Calculated properties

Q: What does LAK on r2SCAN geometries give for an In atom (bonded to 6 O; 2.97 Å from the defect) at interstitial H (charge +1; as a hydroxyl; nearest metals Zn at 2.5 Å, In at 2.6 Å, Ga at 3.0 Å, In at 3.0 Å and In at 3.2 Å) in amorphous InGaZnO4 (remark: such values missed their lab check, which had only other elements; a learned potential made the glass; includes a lasting rearrangement of the glass)?
A: The quadrupole coupling C_Q of ¹¹⁵In is -159 MHz.